DFT results

Task: estimate the GGA-PBEsol result for PtPdSi (space group F-43m).
Answer: average DOS within approximately ±0.2 eV of the Fermi level 0.479 states/eV per atom and average electron speed at the Fermi level 6.195 10⁵ m/s

Q: What does rSCAN give for NbSTe (space group R3m)?
A: The average DOS within approximately ±0.2 eV of the Fermi level is 1.012 states/eV per atom and the average electron speed at the Fermi level is 2.116 10⁵ m/s.

Q: What does GGA-PBEsol give for the ordered Zr<sub>0.5</sub>Ti<sub>0.5</sub>N(11-20) surface (space group P-6m2) (6.1 Å film)?
A: The average DOS within approximately ±0.2 eV of the Fermi level is 0.582 states/eV per atom.

Task: estimate the r2SCAN+rVV10 result for a 2D slab of HfWSe<sub>4</sub> (space group Cm) (2 layers).
Answer: average DOS within approximately ±0.2 eV of the Fermi level 0.463 states/eV per atom

Q: What does r2SCAN+rVV10 give for TaNbAsP (space group Imm2)?
A: The average DOS within approximately ±0.2 eV of the Fermi level is 0.131 states/eV per atom.

Q: What does GGA-PBEsol give for the Sn<sub>3</sub>Pt<sub>2</sub>(0001) surface (space group P6<sub>3</sub>/mmc) (13.0 Å film)?
A: The average DOS within approximately ±0.2 eV of the Fermi level is 0.429 states/eV per atom.

Task: estimate the GGA-PBEsol result for Ru (space group Fm-3m).
Answer: average DOS within approximately ±0.2 eV of the Fermi level 1.053 states/eV per atom and average electron speed at the Fermi level 6.968 10⁵ m/s

Task: estimate the PBE+SOC result for a (110) film of MgRh (about 11 Å thick).
Answer: average DOS within approximately ±0.2 eV of the Fermi level 0.827 states/eV per atom